Crystal & Space group & Case & Method & Surface energy γ [J/m²] \\
\hline
Zr4TaAl3 & I4/mcm & (112) surface & r2SCAN & 2.06 \\